AlAgSiTe$_{4}$ (space group I$\bar{4}$), neutral Te self-interstitial ($\mathrm{Te_{i}}$), 35-atom cell, μ$_{i}$ = μ$_{i}$(pure element) by r2SCAN+D3(BJ)-ATM -> formation energy 2.26 eV